r2SCAN+D3(BJ) predicts that a 2D sheet of Al2Te5 (C2/m) (layer number N = 1) has an electron affinity of 3.55 eV.
r2SCAN gives Rh2In9 (P21/c) a volume of 21.9 Å³ per atom.
PBEsol gives the (100) surface of Pd4Au4Ag (I4/mmm) (16.9 Å film) a surface energy of 1.64 J/m².
r2SCAN gives Rh7Pt (Fm-3m) a density of states within about 0.4 eV of the Fermi level of 1.362 states/eV per atom.
WC gives FePd5Cu6 (Immm) a calculated band gap of 0.00 eV.
PET-OMAD-S (machine-learned potential) predicts that WAs (Cmcm) has a formation energy of 0.10 eV per atom.
r2SCAN predicts that CaPdZn2Ge (Imm2) has a density of states within about 0.2 eV of the Fermi level of 0.454 states/eV per atom.
r2SCAN predicts that the point defect Sr(Hf) in hafnium germanate (I4_1/a) (site fraction 1/4) has a net spin moment of the cell of 2 μB and a largest spin moment on one atom of 0.273 μB.